Q: What does RPBE//rev-vdW-DF2 give for the reaction Si(CH3)(N(C(CH3)(NCH3))(CH3))* → Me-amd* + SiCH3* on Ir(111) (Me-amd: N,N'-dimethylacetamidinate) (remark: not checked against measurements)?
A: The energy of reaction with all species adsorbed separately is -0.60 eV.

Task: estimate the PBE0-D3(BJ) result for the gas-phase reaction AsMe2(NHMe) → AsMe2 + NHMe.
Answer: r(As-N), leaving ligand, reactant geometry 1.852 Å, total WMBO to the leaving ligand 0.92, relaxed force constant of the cleaved bond, before cleavage 280 N/m, Bader fragment charge of the leaving ligand before dissociation -0.49 e and vertical electronic dissociation energy (unrelaxed fragments) 271 kJ mol⁻¹

Task: estimate the ωB97X-D3(BJ) result for gaseous NbOBr2⁻ (triplet, anion of: dibromooxoniobium).
Answer: net atomic charge of niobium in the Hirshfeld scheme 0.34 e, net atomic charge of oxygen in the Hirshfeld scheme -0.50 e, charge on each bromine atom by Hirshfeld partitioning -0.42 e, Hirshfeld spin on Nb 1.87, Hirshfeld spin on O -0.02 and unpaired spin population on each bromine from Hirshfeld analysis 0.08

Task: estimate the DFT (LDA) result for Y-doped wurtzite Al₀.₈₃Sc₀.₁₇N with Y on 4.17% of cation sites (stress-free, one Al₃₈Sc₈Y₂N₄₈ SQS, homogeneous ferroelectric reversal along the path through the layered-hexagonal nonpolar reference) (remark: not checked against measurements).
Answer: polarization reversal barrier 118.1 meV per formula unit and energy difference between the reversed and initial states at fixed dopant positions 0.9 meV per formula unit

Task: estimate the PBE0-D3(BJ) on r2SCAN+rVV10 geometries result for the reaction Si-N + HCl → Si-Cl + H-N of one molecule with one Si-N bond in Si₃N₄ with an amorphous structure (single site chosen for a low-energy product: bond length 1.66 Å, Si under attack bound to 4 N, departing N bound to 3 Si with angles of 113° and 121° to that bond) (remark: the same calculation in r2SCAN+rVV10 missed its lab check on reaction energies; a learned potential made the glass; other bonds change too; the molecule splits at another bond first; the attacked bond doesn't fully break).
Answer: energy change on reaction, starting from the free gas and the gas-free glass (negative when favoured) -0.36 eV

Q: What does r2SCAN-D4/SMD//B3LYP-D4 with 12 explicit outer waters give for the ligand substitution [Ce(H₂O)₈]³⁺ + SO₄²⁻ → [Ce(SO₄)(H₂O)₇]⁺ + H₂O in water (ligand, in any protonation state: sulfate) (remark: the same calculation in ωB97M-V/SMD missed its lab check; the method's mean absolute error on like measurements is 1.9 log units; Ce's f orbital was held fixed, which can move it by several kJ/mol)?
A: The log₁₀ K_bind (25 °C) is 6.0.

Q: What does DLPNO-CCSD(T)/CBS//B3LYP-D4 plus ωB97M-V/SMD solvation give for the wet-chemical oxidation of the Si-H bond in a SiH(SiH₃)₂-H cluster representing silicon by aqueous ClO⁻ (3 more waters included explicitly, 1 mol dm⁻³ etchant, oxidation proceeds stepwise) (remark: this method missed its lab check; the change with temperature is unreliable)?
A: The log₁₀(k_TST/s⁻¹) per bond (80 °C, [etchant] = 1 M) is -2.3.

Task: estimate the PBE0-D3(BJ)//ωB97X-D3(BJ) result for the gas-phase dissociative electron attachment e⁻ + BCl3(NHMe2) → BCl3⁻ + HNMe2 (remark: not checked against measurements).
Answer: thermochemical threshold E_th(0 K) 0.78 eV

Q: What does DFT-r2SCAN give for C interstitial near SiO₂ on polar-face 4H-SiC (0.6 Å into the amorphous SiO2 from interface 2, the C face, (000-1), of 4H-SiC against SiO2, bonded to 1 C + 2 O at charge +2, bonded to 1 C + 1 H + 1 O + 1 Si at charge -2) (remark: one site in one model; includes a wider rearrangement of the stack; the same calculation in HSE06 missed its lab check)?
A: The Hubbard U of the defect level, U_eff, with q = +1 as the middle charge state is -0.05 eV and the Hubbard U of the defect level, U_eff, with q = 0 as the middle charge state is 3.09 eV.

Task: estimate the DFT-r2SCAN result for interstitial O near the interface of amorphous Al2O3 on amorphous InGa3Zn2O8 (2.9 Å into the amorphous Al2O3 from interface 2, bonded to 2 O at charge +2, bonded to 3 Al at charge -2, Fermi level at the VBM of amorphous InGa3Zn2O8, against O2 molecules) (remark: one site in one model; not checked against measurements).
Answer: formation energy, charge state +2 0.85 eV, formation energy, charge state +1 0.45 eV, formation energy, charge state 0 1.11 eV, formation energy, charge state -1 2.36 eV and formation energy, charge state -2 3.84 eV

Task: estimate the r2SCAN+rVV10 result for a surface Al atom (bonded to 4 O; 2.4 Å below the adsorbate-free surface's top heavy atom) beside reacted SiCl4 (split into Cl2Si (on O) and 2 × Cl (on Al)) on bare amorphous Al2O3 (coverage 0.90 per nm²) (remark: one small patch, and a learned potential made the glass; other products may be lower).
Answer: shortest Al–O bond 1.74 Å and d_max(Al–O) 1.81 Å

Q: What does DFT-r2SCAN give for interstitial H adjacent to a Ga-site vacancy in cubic gallium(III) arsenide (charge -2, atom: As with 1 H at 1.51 Å and 3 Ga at 2.45 Å, 1.5 Å from the defect)?
A: The ground-state q_Bader(As) is -0.27 e and the Δq_Bader(As) relative to the pristine bulk is 0.40 e.

Q: What does r2SCAN on PBEsol geometries give for In on Cu's site at the 1/2⟨110⟩ 60° dislocation in copper in Fm-3m, #225 (b = 1/2⟨110⟩, line direction ⟨110⟩, slip plane (111), defect spacing of 7.6 Å along the line) (remark: this method missed its lab check)?
A: The defect–dislocation binding energy, positive for attraction is 0.43 eV.

Q: What does HSE06 on r2SCAN geometries give for an O atom (bonded to 2 In, 1 Ga and 1 Zn; 3.53 Å from the defect) at interstitial H (charge -1; as H on metal; nearest metals Zn at 1.6 Å, Zn at 1.7 Å, In at 3.2 Å, In at 3.4 Å and Zn at 3.4 Å) in amorphous InGaZnO₄ with a low mass density of 5.53 g cm⁻³ (remark: such values missed their lab check; a learned potential made the glass; usually not the lowest form at this charge)?
A: The C_Q(¹⁷O) is 5.43 MHz.

Q: What does r2SCAN-D4/SMD//B3LYP-D4 give for the aqueous cleavage of the Si-N bond of Si(NHSiH3)3-NH2 (a cluster model of silicon nitride) by water (helped by NH3) (3 further explicit waters, etchant at 1 mol/L, associative path) (remark: this method missed its lab check; in ωB97M-V/SMD it lies below a neighboring minimum, so is no barrier from that side)?
A: The free energy of the third transition state (Si-N bond breaking) with respect to the isolated reactants at 25 °C is 3.7 kJ mol⁻¹.

Q: What does transition-state theory on PBE0-D3(BJ) give for the gas-phase reaction Zr(NEtMe)4 → Zr(NHMe)(NEtMe)3 + C2H4 (remark: not checked against measurements)?
A: The log10 k∞ (s⁻¹) at 200 °C is -15.9, the log10 k∞ (s⁻¹) at 300 °C is -10.8 and the log10 k∞ (s⁻¹) at 400 °C is -7.2.

Q: What does LC-ωPBE-D3(BJ)/SMD//B3LYP-D4 give for the Si-N bond-breaking reaction in wet etching of silicon nitride by aqueous F⁻ (cluster model SiF₃-NH₂) (3 additional explicit water molecules, 1 M etchant, associative mechanism) (remark: this method missed its lab check)?
A: The ΔG_PC relative to isolated reactants (T = 25 °C) is -53.3 kJ mol⁻¹.

Q: What does r2SCAN+rVV10 give for a vacancy of Te in free-standing monolayer 2H-MoTe2?
A: The thermodynamically stable charge state with the Fermi level at mid-gap is 0.00 e.

Q: What does harmonic transition-state theory on optB88-vdW//rev-vdW-DF2 give for the reaction SiH3SiHSiH3* → SiH3SiH* + SiH3* on Mo/Si-terminated tetragonal MoSi2(110) (remark: the same calculation in rev-vdW-DF2 missed its lab check on barriers; an adsorbate has partly split)?
A: The log10 of the forward rate coefficient in s⁻¹ at 200 °C is 8.1, the log10 of the forward rate coefficient in s⁻¹ at 300 °C is 9.0 and the log10 of the forward rate coefficient in s⁻¹ at 400 °C is 9.6.

Q: What does LAK on r2SCAN geometries give for an O atom (bonded to 2 In and 2 Zn; 3.21 Å from the defect) at interstitial H (charge +1; as a hydroxyl; nearest metals Zn at 2.5 Å, In at 2.6 Å, Ga at 2.7 Å, In at 2.8 Å and Zn at 2.9 Å) in amorphous In-Ga-Zn oxide (In:Ga:Zn = 1:1:4) (remark: such values missed their lab check; a learned potential made the glass)?
A: The C_Q(¹⁷O) is -1.54 MHz.

Task: estimate the RPBE//rev-vdW-DF2 result for the elementary step cyclo[CH₂CH₂CH₂CH₂CH₂CH₂]_ads → cyclo[CH₂CH₂CH₂CH₂CH₂CH]_ads + H_ads at the Al-terminated Al₃Ti(110) surface (remark: not checked against measurements).
Answer: energy of reaction with all species adsorbed separately 0.92 eV

Q: What does r2SCAN+rVV10 give for the reaction Hhfac → hfac* + H* (by O-H scission, opening one of the surface's Si-O bonds; Hhfac = hexafluoroacetylacetone (enol)) on methylated amorphous SiO₂ with 2.8 Si-CH₃/nm² and 1.4 OH/nm² (model of SiOCH) (cell footprint 1.45 nm²) (remark: this method missed its lab check on barriers; one patch of a glass that a learned potential made; the slab may have a lower form)?
A: The reaction barrier from the adsorbed state is 1.70 eV and the E_TS relative to the separated reactants is 0.83 eV.

Q: What does scalar-relativistic CCSD(T) give for an isolated Tc⁰–Hf⁰ atom pair (lowest electronic state found, head-on collision, vs. center-of-mass energy) (remark: not checked against measurements; lacks spin-orbit coupling, which matters here)?
A: The closest-approach distance at 100 eV is 1.139 Å.

Task: estimate the RPBE//rev-vdW-DF2 result for the surface reaction chd(ads) → cyclo[CH₂CHCHCHCHCH](ads) + H(ads) on Ru(10-15) (chd: 1,3-cyclohexadiene) (remark: not checked against measurements).
Answer: energy of reaction with all species adsorbed separately -0.31 eV

Q: What does r2SCAN+rVV10 give for a Cl atom (bonded to Si of the surface) of reacted TaCl5 (split into Cl4Ta (on Si) and Cl (on Si)) on p(2×2) asymmetric-dimer reconstruction of clean Si(100) (areal coverage of 0.85 per square nanometer) (remark: other products may be lower)?
A: The Cl–Si(surf) bond length is 2.08 Å and the z coordinate relative to the highest non-hydrogen atom of the slab without adsorbate is 1.5 Å.

Q: What does DFT-r2SCAN give for a Zn atom (bonded to 5 O; to 4 O without the defect; 3.27 Å from the defect) at an O vacancy (charge +2; the missing O was bonded to 2 Ga and 1 Zn; nearest metals Zn at 2.2 Å, Ga at 2.3 Å, Ga at 2.6 Å, Zn at 3.3 Å and Zn at 3.5 Å) in amorphous indium gallium zinc oxide with an atomic ratio of In:Ga:Zn = 1:2:1 (remark: not checked against measurements; a learned potential made the glass; without the cell's charged background, about 0.2 eV higher per unit of positive charge; with the core hole its sign may differ)?
A: The initial-state chemical shift of the Zn 1s binding energy from its mean in the defect-free film is -0.07 eV and the ΔE_B(Zn 1s, initial state) with respect to the same site in the defect-free cell is -0.51 eV.

Q: What does DD-PBE0 on r2SCAN geometries give for a single Ru impurity atom in glassy SiO₂ with 1 OH group to 6 Si (charge state +3, E_F at midgap, averaged over the lowest-energy site of each cell) (remark: not checked against measurements; the glass is a bond-switching model)?
A: The solution energy with a gas-phase Ru atom as reference is 2.09 eV.

Task: estimate the transition-state theory on optB88-vdW//r2SCAN+rVV10 result for B2H6 adsorbed on Ge(100)-p(2×2) (bare surface, buckled dimers) (cell footprint 1.28 nm²) (remark: not checked against measurements).
Answer: k_B T² d ln k_des/dT for molecular desorption at 250 °C 0.30 eV, log10 of the molecular desorption rate constant in s⁻¹ at 150 °C 11.2, log10 of the molecular desorption rate constant in s⁻¹ at 250 °C 11.9, log10 of the molecular desorption rate constant in s⁻¹ at 350 °C 12.3 and log10 of the molecular desorption rate constant in s⁻¹ at 450 °C 12.6

Task: estimate the PW6B95-D3(BJ)//ωB97X-D3(BJ) result for the gas-phase ligand exchange TaF5 + SiCl4 → TaClF4 + SiCl3F (remark: not checked against measurements).
Answer: 298 K reaction enthalpy -22.8 kJ mol⁻¹

Q: What does ωB97X-D3(BJ) give for gaseous PhCHO⁻ (doublet, anion of: benzaldehyde)?
A: The ZPVE is 2.921 eV.

Q: What does ωB97M-V//ωB97X-D3(BJ) give for gaseous HfCl3(NHMe2) (name: trichloro(dimethylamine)hafnium) (remark: not checked against measurements)?
A: The adiabatic electron affinity EA_ad is 0.76 eV.

Q: What does DFT-r2SCAN give for a Zn atom (bonded to 4 O; 2.49 Å from the defect) at interstitial H (charge -1; as a hydroxyl; nearest metals Zn at 2.5 Å, Ga at 2.6 Å, Zn at 2.6 Å, Zn at 2.6 Å and Zn at 2.6 Å) in a-GaZnO (Ga:Zn = 1:1) (remark: not checked against measurements; a learned potential made the glass; it may ionize in a larger cell; metals trap two of the electrons, and in HSE06 such forms are almost never as stable as charge +1; includes a lasting rearrangement of the glass; without the cell's charged background, about 0.2 eV higher per unit of positive charge; with the core hole its sign may differ)?
A: The initial-state chemical shift of the Zn 1s binding energy from its mean in the defect-free film is 0.07 eV and the ΔE_B(Zn 1s, initial state) with respect to the same site in the defect-free cell is -0.02 eV.